## (NH₂ + H)/Si(100)-(2×1) with one pair on every dimer and all pairs oriented alike along the row, band of the antisymmetric deformation of CH3 bonded to N (mixed with the antisymmetric deformation of CH3 bonded to C; 6 modes per cell) at the reacting site after the step N-H* + Hf(NEtMe)4 → N-Hf(NEtMe)3* + HNEtMe, 1.2 nm² supercell
r2SCAN+rVV10 results
remark: the product may have lower forms
lowest harmonic frequency in the band: 1454 cm^-1
max. harmonic freq. in the band: 1504 cm^-1
harmonic wavenumber ν̃ probed by a surface-normal electric field: 1470 cm^-1
harmonic frequency ω as probed by a surface-parallel IR field: 1481 cm^-1

## a-SiO₂ terminated by OH at an areal density of 4.1 nm⁻², band of the Si-O stretch of OH bonded to Si (mixed with the motion of the slab's own bonds; the lower in wavenumber of 2 such; 4 modes per cell) at the reacting site before the step O-H* + SiMe3(OEt) → O-SiMe2(OEt)* + CH4, 1.5 nm² supercell
r2SCAN+rVV10 results
remark: such values missed their lab check in r2SCAN+rVV10; one small patch, and a learned potential made the glass
lowest harmonic frequency in the band: 917 cm^-1
max. harmonic freq. in the band: 998 cm^-1
harmonic wavenumber ν̃ probed by a surface-normal electric field: 992 cm^-1
harmonic frequency ω as probed by a surface-parallel IR field: 952 cm^-1

## β-Si₃N₄(0001) surface terminated with 6.0 NH₂ and 6.0 NH per nm², band of the Si-N stretch of NH2 bonded to Si (2 modes per cell) at the reacting site after the step N-H* + Si(nPr)(OMe)3 → N-Si(nPr)(OMe)2* + MeOH, 1.5 nm² supercell
r2SCAN+rVV10 results
remark: such values missed their lab check in r2SCAN+rVV10; the product may have lower forms
lowest harmonic frequency in the band: 838 cm^-1
max. harmonic freq. in the band: 850 cm^-1
harmonic wavenumber ν̃ probed by a surface-normal electric field: 849 cm^-1
harmonic frequency ω as probed by a surface-parallel IR field: 842 cm^-1

## bare Mo(110), band of the rock of NH2 bonded to two Mo (mixed with the twist of NH2 bonded to two Mo; 2 modes per cell) at the reacting site after the step N2H4 → NH2* + NH2* (N2H4 dissociates at its N-N bond), 1.1 nm² cell
r2SCAN+rVV10 results
remark: such values missed their lab check in r2SCAN+rVV10; the product may have lower forms
lowest harmonic frequency in the band: 607 cm^-1
max. harmonic freq. in the band: 629 cm^-1

## hydroxylated α-Al₂O₃(0001) surface with 15.3 bridging OH groups per nm², band of the bend of CH bonded to two C (the 3rd highest in wavenumber of 9 such; 2 modes per cell) at the reacting site after the step O-H* + SiPh(OMe)3 → O-SiPh(OMe)2* + MeOH, 1.4 nm² supercell
r2SCAN+rVV10 results
remark: such values missed their lab check in r2SCAN+rVV10; the product may have lower forms
lowest harmonic frequency in the band: 1179 cm^-1
max. harmonic freq. in the band: 1211 cm^-1

## hydroxylated hexagonal La2O3(0001), with 10.0 OH per nm², band of the bend of OH bonded to three La (mixed with the bend of OH bonded to two La; the 2nd highest in wavenumber of 3 such; 2 modes per cell) at the reacting site before the step O-H* + MoO2Cl2 → O-MoO2Cl* + HCl, 1.2 nm² cell
r2SCAN+rVV10 results
remark: such values missed their lab check in r2SCAN+rVV10; one of several forms of this termination
lowest harmonic frequency in the band: 640 cm^-1
max. harmonic freq. in the band: 670 cm^-1
harmonic wavenumber ν̃ probed by a surface-normal electric field: 650 cm^-1
harmonic frequency ω as probed by a surface-parallel IR field: 643 cm^-1

## aminated monoclinic HfO2(001), with 3.8 bridging NH2 and 3.8 bridging OH per nm², band of the bend of OH bonded to two Hf (the lower in wavenumber of 2 such; 3 modes per cell) at the reacting site before the step N-H* + HfCl4 → N-HfCl3* + HCl, 1.1 nm² cell
r2SCAN+rVV10 results
remark: such values missed their lab check in r2SCAN+rVV10
lowest harmonic frequency in the band: 844 cm^-1
max. harmonic freq. in the band: 848 cm^-1

## a-InGaZnO₄ terminated by OH at an areal density of 6.9 nm⁻², band of the rock of CH3 bonded to Sn (the higher in wavenumber of 2 such; 2 modes per cell) at the reacting site after the step O-SnMe3* + H2O → O-SnMe2(OH)* + CH4 (earlier: SnMe4 binds at O-H and loses Me as CH4), 1.2 nm² supercell
r2SCAN+rVV10 results
remark: such values missed their lab check in r2SCAN+rVV10; one small patch, and a learned potential made the glass; the product may have lower forms
lowest harmonic frequency in the band: 800 cm^-1
max. harmonic freq. in the band: 823 cm^-1
harmonic wavenumber ν̃ probed by a surface-normal electric field: 805 cm^-1
harmonic frequency ω as probed by a surface-parallel IR field: 820 cm^-1

## NH₂/H-terminated GaN(101̄0) (one NH₂ on each surface Ga, one H on each surface N), band of the scissor of NH2 bonded to Ga (4 modes per cell) at the reacting site before the step N-H* + HfCl4 → N-HfCl3* + HCl, 1.0 nm² supercell
r2SCAN+rVV10 results
lowest harmonic frequency in the band: 1557 cm^-1
max. harmonic freq. in the band: 1594 cm^-1

## bare (110)-oriented Cu, band of the umbrella of CH3 bonded to Si (3 modes per cell) at the reacting site after the step SiMe3(NMe2) → SiMe3* + NMe2*, 1.1 nm² supercell
r2SCAN+rVV10 results
remark: such values missed their lab check in r2SCAN+rVV10; the product may have lower forms
lowest harmonic frequency in the band: 1234 cm^-1
max. harmonic freq. in the band: 1248 cm^-1

## Ru(0001) with hcp-site O at one-quarter-monolayer coverage in a (2×2) arrangement, band of the rock of CH3 bonded to Pt (6 modes per cell) at the reacting site after the step Pt(MeCp)Me3 → C9H15Pt* + H* (Pt(MeCp)Me3 dissociates at a C-H bond of the ring's methyl), 1.0 nm² supercell
r2SCAN+rVV10 results
remark: such values missed their lab check in r2SCAN+rVV10; the product may have lower forms
lowest harmonic frequency in the band: 830 cm^-1
max. harmonic freq. in the band: 879 cm^-1

## bare (111)-oriented Rh, band of the symmetric Rh-O stretch of O bonded to three Rh (2 modes per cell) at the reacting site after the step O2 → O* + O* (O2 dissociates at its O-O bond), 1.0 nm² supercell
r2SCAN+rVV10 results
remark: such values missed their lab check in r2SCAN+rVV10; the product may have lower forms
lowest harmonic frequency in the band: 532 cm^-1
max. harmonic freq. in the band: 545 cm^-1

## Ir(111) with fcc-site O at one-quarter-monolayer coverage in a (2×2) arrangement, band of the bend of CH bonded to two C and Ir (mixed with the C-C stretch of CH bonded to two C and Ir; the 3rd highest in wavenumber of 6 such; 2 modes per cell) at the reacting site after the step RuCp2 → Ru(C5H5)* + C5H5*, 1.0 nm² supercell
r2SCAN+rVV10 results
remark: such values missed their lab check in r2SCAN+rVV10; the product may have lower forms
lowest harmonic frequency in the band: 1251 cm^-1
max. harmonic freq. in the band: 1274 cm^-1

## 4H-SiC(0001) with one Si–OH bond at every outermost Si atom, band of the bend of OH bonded to Si (9 modes per cell) at the reacting site before the step O-H* + MoO2Cl2 → O-MoO2Cl* + HCl, 1.0 nm² supercell
r2SCAN+rVV10 results
remark: an idealized termination
lowest harmonic frequency in the band: 990 cm^-1
max. harmonic freq. in the band: 1054 cm^-1
harmonic wavenumber ν̃ probed by a surface-normal electric field: 1054 cm^-1
harmonic frequency ω as probed by a surface-parallel IR field: 1048 cm^-1

## bare germanium (001) surface with a 2×1 reconstruction, band of the bend of GeH bonded to three Ge (2 modes per cell) at the reacting site after the step PH3(g) → PH2* + H* (at the two atoms of one dimer (bare Ge and bare Ge)), 2.6 nm² supercell
r2SCAN+rVV10 results
remark: the product may have lower forms
lowest harmonic frequency in the band: 544 cm^-1
max. harmonic freq. in the band: 571 cm^-1